According to hybrid DFT (HSE06), a mercury atom occupying a hafnium lattice site in monoclinic HfO2 (charge -1, spin 1/2, about C1 symmetry, nucleus: Hf with 7 O at 2.01 to 2.32 Å, 4.65 Å from the atom with the most spin) (remark: the isotropic part lacks core polarization) has an isotropic ¹⁷⁷Hf hyperfine coupling a of 13.4 MHz and an axial ¹⁷⁷Hf hyperfine coupling b (A∥ = a + 2b) of 2.54 MHz.